amorphous Ga-Zn oxide (Ga:Zn = 1:5), Zn atom (with a share of the trapped electrons; neighbours O at 2.01, 2.04 and 2.05 Å; nearest metal Ga at 2.46 Å; 1.75 Å from the defect) at an O vacancy holding one H (charge -1; as H on metal; the missing O was bonded to 1 Ga and 3 Zn; nearest metals Ga at 1.6 Å, Zn at 1.7 Å, Zn at 2.1 Å, Zn at 2.2 Å and Zn at 3.0 Å) / LAK ΔSCF on r2SCAN geometries (remark: not checked against measurements; a learned potential made the glass; it may ionize in a larger cell; metals trap two of the electrons, and in HSE06 such forms are almost never as stable as charge +1; without the cell's charged background, about 0.2 eV higher per unit of positive charge) / Zn 2p core-level shift (CLS) from the mean Zn binding energy in the pristine film: -0.42 eV
Si0.5Ge0.5(100)-(2×1), with one Cl on each dimer atom, one impact of a neutral 15 eV Ar atom, incident along the normal, on a line that passes 0.53 Å from Cl 2.0 Å above the top and 1.22 Å from Ge at the top, slab at 0 K, at the moment of the greatest force on the projectile / HSE06 on r2SCAN geometries (remark: not checked against measurements; one trajectory, not a mean) / potential energy referenced to the undisturbed surface and a distant projectile: 7.60 eV
subsurface interstitial P under the Rh(111) surface, 1.8 P atoms/nm², most stable site 2.15 to 4.3 Å deep / RPBE on rescaled rev-vdW-DF2 geometries (remark: the same calculation in rev-vdW-DF2 missed its lab check on pure metals) / solution energy of phosphorus with respect to gaseous PH₃ less 3/2 H₂ (exothermic negative): 0.78 eV / relative energy (on-surface phosphorus taken as zero): 2.60 eV
bare W(110), surface W atom (bonded to 10 W, and to W of the adsorbate; level with the adsorbate-free surface's top heavy atom; one of 2 alike) beside reacted WOCl4 (split into ClOW (on W) and 3 × Cl (on W)), coverage 0.88 per nm² / r2SCAN on r2SCAN+rVV10 geometries (remark: other products may be lower) / net Bader charge of the tungsten atom in the ground state: 0.08 e / Bader charge of W with the core hole (hole charge included): -0.56 e
three-Ga-backed N dangling-bond trap near SiO₂ on polar-face GaN, 0.9 Å into the GaN from interface 2, the N face, (000-1), of GaN against SiO2, total charge 0, reaction: N-H → bare N + H on a nearby anion / r2SCAN + transition-state theory with a kT/h prefactor (remark: one path at one site in one model; not checked against measurements) / log10(kf/s⁻¹) with zero-point energy correction at 125 °C: 0.6 / log10(kf/s⁻¹) with zero-point energy correction at 400 °C: 5.8
sinoite (disilicon dinitride oxide), complex formed by a substitutional C impurity at the N site and an O vacancy, global-minimum configuration found for each charge state / DD-r2SCAN (remark: not checked against measurements) / lowest principal value of the elastic dipole tensor for q = +1, EF = E_VBM (positive = expansive): -0.7 eV / middle eigenvalue of the elastic dipole tensor, charge state +1, EF at the valence band maximum (positive for lattice expansion): 10.6 eV / maximum eigenvalue of the elastic dipole tensor Pij for q = +1 and EF = E_VBM (positive = expansive): 13.0 eV
aluminium nitride (AlN), complex formed by a substitutional Ca impurity at the Al site and a substitutional Ti impurity at the Al site, charge -1, spin 1/2, about Cs symmetry, nucleus: Al with 4 N at 1.84 to 1.90 Å, 3.16 Å from the atom with the most spin, mean of 2 alike / DD-PBE0 on HSE06 geometries / quadrupole coupling constant CQ(²⁷Al): -3.10 MHz / Voronoi spin population of the atom: 0.002 electrons
bare InP(110), etch step *PH2 + *PH → *P + PH3(g) (PH3 forming from PH2 and a neighbouring PH; once the site has reacted with 3 HBr), 1.47 nm² cell / rev-vdW-DF2//r2SCAN+rVV10 (remark: not checked against measurements; the initial surface may have a lower form; the reference surface relaxed to a lower form) / ΔE_rxn before desorption of the products: 0.57 eV
ferroelectric orthorhombic hafnium(IV) oxide, substitutional C impurity at the O site, on O bonded to 4 Hf at 2.18 Å on average, magnetization 0 μB per cell at charge +4 and 1 μB per cell at charge +3, not the lowest-energy form at charge +4 / r2SCAN + one-dimensional multiphonon theory with HSE06 coupling (remark: it has rearranged away from the named sites; the repulsion is overstated; depends on where the coupling is taken; such values missed their lab check badly, and real capture can be far faster) / direct nonradiative multiphonon hole capture cross section at T = 300 K, initial charge state +3: 5.2e-19 cm²
a regular Si-O bond near the interface of SiO2 on the polar faces of Al0.25Ga0.75N, 1.6 Å into the amorphous SiO2 from interface 1, the metal face, (0001), of Al0.25Ga0.75N against SiO2, total charge 0, reaction: Si-O + HF → Si-F + H-O / HSE (remark: one path at one site in one model; may include a change elsewhere in the stack; not checked against measurements) / barrier for the forward reaction: 1.59 eV / barrier height for the reverse reaction: 2.81 eV / energy change of the reaction (products minus reactants): -1.22 eV
CH(a) → C(a) + H(a) step on a Ni₂Al₃(101̄1) slab with Al termination / rev-vdW-DF2 (remark: this method missed its lab check) / intrinsic activation energy of the surface step, from the adsorbed reactant: 1.95 eV
a free-standing (-201) film of 6 cation layers cut from θ (C2/m) Al2O3, indexed on a 11.8 × 2.9 × 5.6 Å cell, 2×1 cell, with 2 H2O taken up on each face per 41 Å² cell / r2SCAN+rVV10 (remark: not checked against measurements) / cation interlayer relaxation Δd_1,2 vs. bulk (counted from the surface inward, top and bottom averaged): 3.4 % / cation interlayer relaxation Δd_2,3 vs. bulk (counted from the surface inward, top and bottom averaged): -0.2 % / cation interlayer relaxation Δd_3,4 vs. bulk (counted from the surface inward, top and bottom averaged): 0.5 %